Calculated properties

According to HSE06 on r2SCAN geometries, a Zn atom (bonded to 4 O and 1 H; to 4 O without the defect; 2.24 Å from the defect) at interstitial H (charge -1; as H on metal; nearest metals Zn at 1.6 Å, Ga at 2.0 Å, Zn at 2.2 Å, Zn at 2.8 Å and Ga at 2.9 Å) in amorphous InGaZnO4 (cooled at 3 K/ps) (remark: such values missed their lab check; a learned potential made the glass; usually not the lowest form at this charge) has a C_Q (e²qQ/h) of ⁶⁷Zn of 33.4 MHz. According to DFT-r2SCAN, a Zn atom (bonded to 4 O at 1.91 to 2.05 Å) (the higher in coupling of 2 such) in amorphous In-Ga-Zn oxide (In:Ga:Zn = 1:3:6) (defect-free, quenched sample 4) (remark: such values missed their lab check; a learned potential made the glass) has a C_Q (e²qQ/h) of ⁶⁷Zn of 34.1 MHz and an asymmetry parameter η of the electric field gradient tensor of 0.18.